cubic TiW (100) [bcc (100)]/tetragonal BaZrN₂ (001) stack
functional: r2SCAN+rVV10 with HSE06 band edges
remark: this method failed a lab check: a barrier's change between two metals on one substrate
barrier height Φ_Bn: -0.05 eV
barrier height Φ_Bp: 2.03 eV

cubic YPtSb (100)/tetragonal TeO₂ (101) heterojunction
functional: r2SCAN+rVV10 with HSE06 band edges
valence band offset (YPtSb relative to TeO₂): 2.97 eV
conduction band offset (YPtSb relative to TeO₂): -0.51 eV

crystalline NbTaN₂/amorphous ZrO₂ stack, interfacial oxygen 4.5 nm⁻²
functional: r2SCAN
remark: a learned potential made the glass; this method failed its lab check
effective work function of the metal on the dielectric: 4.594 eV

orthorhombic Ba₂ZnBi₂ (010)/cubic Lu₂Ti₂O₇ (100) heterojunction
functional: r2SCAN+rVV10 with HSE06 band edges
valence band offset (Ba₂ZnBi₂ relative to Lu₂Ti₂O₇): 4.20 eV
conduction band offset (Ba₂ZnBi₂ relative to Lu₂Ti₂O₇): -0.04 eV

Ca₀.₅Pb₀.₅HfO₃/Ba₀.₅Sr₀.₅TiO₃ heterostructure on a (001) Ca₀.₅Pb₀.₅HfO₃ substrate
functional: a dielectric-dependent hybrid with spin–orbit coupling
remark: this method failed a lab check: barrier for electrons
conduction band offset (Ba₀.₅Sr₀.₅TiO₃ relative to Ca₀.₅Pb₀.₅HfO₃): -1.843 eV

cubic NdSb (100)/monoclinic Ba₃P₁₄ (010) junction
functional: r2SCAN+rVV10
d_min (film–substrate): 2.81 Å
interface dipole Δ: -0.17 eV

ML HfSe₂ on a NbS₂ electrode
functional: r2SCAN+rVV10
work per unit area to rigidly separate the interface: 0.272 J/m2
interlayer distance: 3.30 Å
WF of the contact: 6.290 eV
vacuum level shift on adding the 2D layer: -0.368 eV

substitutional Ga on the Ge or Si site at the SiO₂/Si₀.₇₅Ge₀.₂₅(001) heterointerface, 1.66×10¹⁴ atoms/cm²
functional: HSE06
remark: a nearly equal site gives another shift; energies inside the insulator are largely the cost of charging the slab; an idealized interface; this method failed its lab check
energy for Si-site substitution in the Si₀.₇₅Ge₀.₂₅ interior with respect to the main interfacial site: 0.08 eV
E(Ge site, Si₀.₇₅Ge₀.₂₅ atomic layer 3) − E(main interface site): 0.03 eV
E(Si site, Si₀.₇₅Ge₀.₂₅ atomic layer 3) − E(main interface site): 0.00 eV

I41/amd Zr9S2(101) on P4mm BaTiO3(210)
functional: r2SCAN+rVV10 with HSE06 band edges
remark: this method failed a lab check: a barrier's change between two metals on one substrate
barrier height Φ_Bn: 0.03 eV
barrier height Φ_Bp: 3.25 eV

amorphous Ti0.7Al0.3O1.35N0.34 on GaN
functional: dielectric-dependent PBE0
remark: a learned potential made the glass
theoretical band gap of the dielectric: 3.797 eV

MoAl₅ on α-Ga₂O₃ (0001)
functional: r2SCAN with HSE06 band edges
remark: this method failed its lab check
barrier height Φ_Bn: -0.58 eV
barrier height Φ_Bp: 5.20 eV

InAs₀.₁₈₇₅P₀.₈₁₂₅/In₀.₇₅Ga₀.₂₅As heterostructure on a (110) InP substrate
functional: HSE06 with spin–orbit coupling
conduction band offset (In₀.₇₅Ga₀.₂₅As relative to InAs₀.₁₈₇₅P₀.₈₁₂₅): -0.310 eV
valence band offset (InAs₀.₁₈₇₅P₀.₈₁₂₅ relative to In₀.₇₅Ga₀.₂₅As): -0.398 eV
theoretical band gap E_g of InAs₀.₁₈₇₅P₀.₈₁₂₅: 1.180 eV
theoretical band gap E_g of In₀.₇₅Ga₀.₂₅As: 0.473 eV